First-principles data

| formula | space group | case | lab value | theory | computed band gap [eV] |
|---|---|---|---|---|---|
| wurtzite ZnO | - | -0.75% isotropic strain within the (10-10) plane | unstrained ZnO (P63mc): band gap 3.2 eV (bulk) | HSE06 | 2.5 |
| InAlSb2 | P3m1 | +1.5% isotropic strain within the (11-20) plane | - | HSE06 | 0.7 |
| BaAuH3 | R3m | - | - | HSE06 | 1.9 |
| KN3 | R-3m | - | - | DD-r²SCANH | 7.8 |